First-principles data

1. RbTiI3 (space group Pnma): r2SCAN+U formation energy -1.3 eV per atom
2. K2MoTeF5 (space group P-1): r2SCAN+U formation energy -2.6 eV per atom
3. NiCo2O2(BO3) ludwigite: r2SCAN+U formation energy -1.7 eV per atom
4. Ca2NiRhO6 (space group P21/c): DFT-r2SCAN formation energy -1.9 eV per atom
5. CsSnF5 (space group P4/mmm): PBE0 formation energy -2.8 eV per atom
6. BiBr3 (bismuth tribromide) (space group Imma): DFT-PBE formation energy -0.7 eV per atom; vs expt.: BiBr3 (P21/c): formation enthalpy -276 kJ/mol (298 K)
7. Pt4AlSi (space group P2_1/m): DFT-r2SCAN formation energy -0.8 eV per atom
8. RbAu2Br6Cl (space group P-1): r2SCAN+rVV10 formation energy -0.6 eV per atom